First-principles data

Calculations on Rh4 Y1 Zn8 (space group I4/mmm) with r²SCAN yield an unscreened intraband plasma energy of 4.66 eV, an unscreened plasma energy (minimum over polarisation directions) of 3.24 eV, a lowest plasmon energy of 13.39 eV, a LSPR quality factor −ε′/ε″ (λ = 633 nm) of 0.27, a solar-weighted absorptance of an optically thick sample of 37 % and a visible light transmittance of a 10 nm film of 35 %.
With r²SCAN, we obtain for Au1 Ta1 Ti2 (space group P4/mmm) an unscreened intraband plasma energy of 5.16 eV, an unscreened plasma energy (minimum over polarisation directions) of 4.18 eV, a lowest plasmon energy of 13.94 eV, a LSPR quality factor −ε′/ε″ (λ = 633 nm) of 0.19, a solar-weighted absorptance of an optically thick sample of 39 % and a visible light transmittance of a 10 nm film of 25 %.
Calculations on LiLaSb2 (space group P4/nmm) with r2SCAN+rVV10 yield an unscreened intraband plasma energy of 3.92 eV, an unscreened plasma energy (minimum over polarisation directions) of 0.65 eV, a lowest plasmon energy of 13.96 eV, a solar-weighted absorptance of an optically thick sample of 52 %, a visible light transmittance of a 10 nm film of 39 % and a spectral width of the indefinite-permittivity range of 0.97 eV.
With r²SCAN, we obtain for Ag1 Ge3 Y2 (space group Fmmm) an unscreened intraband plasma energy of 2.84 eV, an unscreened plasma energy (minimum over polarisation directions) of 2.61 eV, a lowest plasmon energy of 15.15 eV, a solar-weighted absorptance of an optically thick sample of 46 %, a visible light transmittance of a 10 nm film of 20 % and a spectral width of the indefinite-permittivity range of 0.00 eV.
With r²SCAN, we obtain for Bi1 In2 Mg9 (space group P4/mmm) an unscreened intraband plasma energy of 6.65 eV, an unscreened plasma energy (minimum over polarisation directions) of 5.99 eV, a lowest plasmon energy of 11.78 eV, a LSPR quality factor −ε′/ε″ (λ = 633 nm) of 0.95, a solar-weighted absorptance of an optically thick sample of 22 % and a visible light transmittance of a 10 nm film of 16 %.
With r²SCAN, we obtain for BaMgPdAl (space group R3m) an unscreened intraband plasma energy of 4.39 eV, an unscreened plasma energy (minimum over polarisation directions) of 1.91 eV, a lowest plasmon energy of 2.77 eV, an energy width of the transparent range above the plasmon of 0.00 eV, a LSPR quality factor −ε′/ε″ (λ = 633 nm) of 1.2 and a solar-weighted absorptance of an optically thick sample of 39 %.
Calculations on ZrTa2 (space group Fd-3m) with r²SCAN yield an unscreened intraband plasma energy of 4.25 eV, a lowest plasmon energy of 18.99 eV, a solar-weighted absorptance of an optically thick sample of 38 %, a visible light transmittance of a 10 nm film of 15 % and an average interband contribution to Im(ε) in the 800–2500 nm range of 34.
Calculations on Ag4 Ga1 Zn4 (space group I4/mmm) with r²SCAN yield an unscreened intraband plasma energy of 7.93 eV, an unscreened plasma energy (minimum over polarisation directions) of 7.29 eV, a lowest plasmon energy of 9.74 eV, a LSPR quality factor −ε′/ε″ (λ = 633 nm) of 1.3, a solar-weighted absorptance of an optically thick sample of 19 % and a visible light transmittance of a 10 nm film of 20 %.